Computed values

Formula, Symmetry, Functional, Remark, K_0 [GPa], measured
TiSiGe, Pm, HSE06, -, 133, -
NaCuTiF6, P312, PET-MAD-S 1.6 (machine-learned potential), -, 68, -
La2Yb2Se5S, Cm, PBEsol, -, 70, -
Li2AgAsSeS3, Cm, PBEsol, -, 39, -
Hf2SiGe, P4/mmm, LDA, -, 136, -
intermetallic Sr2Pd2Ga, Fdd2, PBEsol, -, 56, -
rock-salt CdS, Fm-3m, HSE06, -, 81, CdS (P63mc): bulk modulus 61.5 GPa
intermetallic MoRh4, I4/mmm, r2SCAN, -, 276, -
intermetallic RuPt4Pd, P4/mmm, PBEsol, -, 282, -
intermetallic Cu2Ni4Pd, Cm, EAM (force field), -, 143, -
Sr6N2BiSb, Fm-3m, LDA, -, 55, -
Sc2BiO2 (scandium bismuth oxide), I4/mmm, MACE-MPA-0 (machine-learned potential), -, 73, -
intermetallic LaYZn2In2, P-3m1, PBEsol, -, 67, -
Ir2AuSi2 (iridium gold silicide), I4/mmm, PBEsol, -, 208, -
intermetallic Ta2PtAl3, P63/mmc, EAM (force field), doubtful: it relaxed to a cell whose proportions differ from the given one's by over 8%, 134, -
SrSn5Te6 (strontium tin telluride), C2/m, SevenNet-0 (machine-learned potential), -, 37, -
Ag3InGa2Se6, C2/m, PET-OMAD-S (machine-learned potential), -, 72, -
LuAlTa2O8, P2, MACE-MPA-0 (machine-learned potential), -, 182, -
intermetallic ScTa4Fe5, P4/mmm, PET-OMat-S (machine-learned potential), -, 181, -
intermetallic Cu4Al3, R-3, PET-OMat-S (machine-learned potential), -, 122, -
Ca6HfSe2S6, Fm-3m, PET-OMAD-S (machine-learned potential), -, 51, -
intermetallic MgPt2Ni, I4/mmm, EAM (force field), doubtful: it relaxed to a cell whose proportions differ from the given one's by over 8%, 186, -
intermetallic MgHf5Ir6, Immm, PET-OMat-S (machine-learned potential), -, 187, -
intermetallic Co2Cu5, I4/mmm, MEAM (force field), -, 153, -